Calculated properties

1. Al2AsP in P3m1: hybrid DFT (HSE06) theoretical direct band gap 2.73 eV, theoretical fundamental gap including spin–orbit effects 2.31 eV
2. monoclinic Rb₃TlCu₂Nb₂O₂Te₆ in No. 4: HSEsol theoretical direct band gap 1.94 eV, theoretical fundamental gap including spin–orbit effects 1.83 eV, ΔE vs. competing phases 52 meV per atom
3. Al2O3 in P21/c: hybrid DFT (HSE06) theoretical direct band gap 6.35 eV [measured: Al2O3 (α, R-3c): band gap 8.8 eV (300 K)]
4. monoclinic CsInSb in No. 12: hybrid DFT (HSE06) theoretical direct band gap 1.00 eV, theoretical fundamental gap including spin–orbit effects 0.65 eV
5. Cu2ZnSiTe4 in I-4: hybrid DFT (HSE06) theoretical direct band gap 1.47 eV, theoretical fundamental gap including spin–orbit effects 1.04 eV [measured: Cu2ZnSiTe4 (stannite, I-42m): band gap 1.47 eV (300 K, direct); Cu2ZnSiTe4 (tetragonal, I-42m): band gap 1.47 eV]
6. orthorhombic SrPdO₃ in No. 61: hybrid DFT (HSE06) theoretical direct band gap 3.51 eV
7. monoclinic ordered Ba₀.₅Sr₀.₅PtO₃ in No. 14: hybrid DFT (HSE06) theoretical direct band gap 3.74 eV
8. hexagonal Ag₃Mg₂AsO₆ in No. 193: hybrid DFT (HSE06) theoretical direct band gap 2.09 eV, theoretical fundamental gap including spin–orbit effects 2.08 eV